First-principles data

Task: estimate the Stillinger-Weber (force field) result for trigonal Zn4S3Se (space group P3m1, no. 156) (remark: without LO-TO splitting).
Answer: top zone-centre optical mode 465 cm⁻¹

In the lab, WO3 (P21/c) shows a bulk modulus of 27 GPa.
Q: What does GGA-PBE give for tetragonal WO3 (space group P4/nmm, no. 129)?
A: The bulk modulus K is 153 GPa.

Task: estimate the r²SCAN result for rhombohedral TiIn (space group R-3m, no. 166).
Answer: volume 19.8 Å³ per atom

Task: estimate the r²SCAN result for anti-Ruddlesden-Popper Ca4Sb2O (space group I4/mmm) (-1% biaxial strain in the (001) plane).
Answer: lowest zone-center optical phonon frequency (negative if imaginary) 61.73 cm⁻¹

In experiments on Pd (Fm-3m), the bulk modulus is 195 GPa.
Task: estimate the GFN1-xTB (tight binding) result for Pd.
Answer: bulk modulus K 150 GPa

Task: estimate the PET-OMAD-S (machine-learned potential) result for cubic ZrSn5N8 (space group F-43m, no. 216).
Answer: volume 13.3 Å³ per atom

Task: estimate the MACE-MPA-0 (machine-learned potential) result for MoFeNi2 (space group Pmmm) (+3% biaxial strain in the (001) plane).
Answer: volume 12.8 Å³ per atom

Task: estimate the TPSS result for SnGe (space group F-43m) (remark: doubtful).
Answer: near-Fermi-level density of states (DOS, window half-width ≈ 0.2 eV) 0.045 states/eV per atom

Q: What does mBJ give for cubic Ba2PbSnO6 (space group Fm-3m, no. 225)?
A: The computed minimum direct energy gap is 0.574 eV.

Q: What does r²SCAN give for tetragonal BaPd2Sb2 (space group P4/mmm, no. 123) (on the lattice of BaPd2As2)?
A: The computed E_g is 0.00 eV.

Task: estimate the GGA-PBE result for hexagonal FeI3O9 (space group P6_3, no. 173) (+2.4% uniaxial strain along [0001], other dimensions held) (remark: not the ground state).
Answer: stress along the uniaxial loading direction (positive for tension) 0.614 GPa

Q: What does PET-MAD-S 1.6 (machine-learned potential) give for rutile (TiO2) (+3% biaxial strain in the (001) plane)?
A: The E_strained − E_unstrained is 19.11 meV per atom and the average of the two in-plane principal stresses (tension taken as positive) is 9.268 GPa.